Computed values

In2AlP2Sb (space group I4mm), neutral H at an interstitial site, relative to the pure elements, supercell of 30 atoms | PET-OMAD-S (machine-learned potential) | formation energy: -0.09 eV